Simulation summary

crystal & space group & system & method & remark & formation energy per kink [meV] & average distance between independent, thermally generated kinks as estimated at 25 °C [nm] & average distance between independent, thermally generated kinks as estimated at 200 °C [nm] & average distance between independent, thermally generated kinks as estimated at 400 °C [nm] \\
\hline
W & Im$\bar{3}$m & kink in the [1$\bar{1}$1]-oriented step on the (110) surface, unreconstructed, from the vicinal (17 14 -5) and (15 10 -3) surfaces with kinks 11.8 and 10.0 Å apart and terraces 9.2 and 8.8 Å wide, mean of its two sorts of kink & LDA on rescaled PBEsol geometries & the same calculation in r2SCAN+rVV10 missed its lab check & 462 & 8.7e+06 & 11000 & 390 \\